formula & system & theory & remark & result \\
\hline
Rh(CH$_2$CHCH$_2$)$_3$ adsorbed on the Rh (211) facet & - & detailed balance with unit sticking on optB88-vdW//rev-vdW-DF2 & the same calculation in rev-vdW-DF2 missed its lab check on binding energies; some starts fell apart, so it may be short-lived & lg(k$_{des}$/s⁻¹) at T = 200 °C -27.0; lg(k$_{des}$/s⁻¹) at T = 300 °C -19.2; lg(k$_{des}$/s⁻¹) at T = 400 °C -13.7 \\
A-lanthanum sesquioxide & substitutional Nb impurity at the La site & r2SCAN with HSE06 band edges & less sure for a partly filled d or f shell; r2SCAN misplaces the host's 4f levels; a charge may not be stable; the host's gap may be too narrow & trap level E$_t$ − E$_v$ (+/0) 4.28 eV; trap depth E$_c$ − E$_t$ (+/0) 1.00 eV; trap level E$_t$ − E$_v$ (0/−) 4.31 eV; trap depth E$_c$ − E$_t$ (0/−) 0.98 eV \\
gas-phase reaction PtBr$_2$⁻ → PtBr + Br⁻ & - & ωB97M-V//ωB97X-D3(BJ) & not checked against measurements & ΔE of dissociation at 0 K 3.20 eV \\
Mo(HI)NI$_2$_ads → MoNI$_2$_ads + HI_ads on Mo$_2$N(001) (β phase, Mo/N surface termination) & - & RPBE//rev-vdW-DF2 & a lower path, on which other bonds change too, may exist; only an estimate, as no saddle converged & transition-state energy relative to the adsorbed reactant 0.56 eV \\